Formula	Symmetry	Case	Method	Result
Ga2SeS	R3m	sheet, 3 layers	PBE+D3(BJ)	nearest-neighbor distance averaged over all atoms 2.419 Å; z$_{max}$ − z$_{min}$ of the atomic positions 20.41 Å; average layer-to-layer distance 7.834 Å
Pb2SSe	Pmn21	(100) surface, 6.4 Å film	PBEsol	nearest-neighbor distance averaged over all atoms 2.693 Å; film thickness measured between the outermost atomic centers 4.166 Å; smallest interatomic separation 2.513 Å
(110) SrPdPtAs$_{2}$ surface	P4/nmm, No. 129	film 4.4 angstroms in thickness	PBEsol	nearest-neighbor distance averaged over all atoms 2.591 Å; film thickness measured between the outermost atomic centers 2.662 Å; smallest interatomic separation 2.481 Å
(100) HfNi$_{2}$Si$_{2}$ surface	I4/mmm, No. 139	film 3.7 angstroms in thickness	PBEsol	nearest-neighbor distance averaged over all atoms 2.317 Å; film thickness measured between the outermost atomic centers 2.396 Å; smallest interatomic separation 2.224 Å